{"compound": "Ga3AlP4", "space_group": "P-43m", "system": "Au on Al's site, an ordered alloy", "method": "r²SCAN", "remark": "this charge state isn't settled", "gold Bader net charge at a total defect charge of +1 [e]": -0.12, "gold Bader net charge at a total defect charge of 0 [e]": -0.15}
{"compound": "InAl3P4", "space_group": "P-43m", "system": "Au on In's site, an ordered alloy", "method": "r²SCAN", "remark": "this charge state isn't settled", "gold Bader net charge at a total defect charge of 0 [e]": -0.14}
{"compound": "cubic CeO2", "system": "gold interstitial (Au_i)", "method": "r²SCAN", "gold Bader net charge at a total defect charge of +5 [e]": 1.42, "gold Bader net charge at a total defect charge of +4 [e]": 1.18, "gold Bader net charge at a total defect charge of +3 [e]": 1.07, "gold Bader net charge at a total defect charge of +1 [e]": 0.51}
{"compound": "ordered Mg0.75Cd0.25Te", "space_group": "P-43m, no. 215", "system": "gold substitutional on cadmium (Au_Cd), chemically ordered alloy", "method": "r2SCAN+rVV10", "gold Bader net charge at a total defect charge of -1 [e]": -0.22}